DFT results

Ni2In-type Zr2Al, (11-20) face, 7.3 Å film
functional: DFT-PBE
remark: doubtful: it includes the strain energy of another functional's geometry
surface energy γ: 1.79 J/m2

hexagonal La2O3 (P-3m1), (0001) face, 18.1 Å film
functional: PBE+D3
surface energy γ: 1.03 J/m2

ScInAlN3 (P3m1), (11-20) face, 6.2 Å film
functional: SevenNet-0 (machine-learned potential)
surface energy γ: 1.39 J/m2

brookite (TiO2), (010) face, 13.8 Å film
functional: Buckingham (force field)
surface energy γ: 2.18 J/m2
experiment: TiO2 (brookite, Pbca): mean surface energy 1 J/m² (calorimetry)

V2MoRu (Fm-3m), (110) face, 4.2 Å film
functional: PET-OMat-S (machine-learned potential)
surface energy γ: 2.56 J/m2

HfZrN (Cmmm), (100) face, 15.0 Å film
functional: DFT-r2SCAN
surface energy γ: 2.26 J/m2

CdNiO2 (P3m1), (11-20) face, 4.9 Å film
functional: PET-OMat-S (machine-learned potential)
surface energy γ: 0.69 J/m2

orthorhombic Cu2GeSe3 (Imm2), (100) surface, 4.0 Å film
functional: DFT-r2SCAN
surface energy γ: 0.32 J/m2